Simulation summary

ScSi₂TaO₈ [I4̄], neutral oxygen vacancy defect (site 1 of 2), 48 atoms/cell / DSH / theoretical widest gap near the Fermi level 3.601 eV / theoretical gap between filled and empty levels 3.601 eV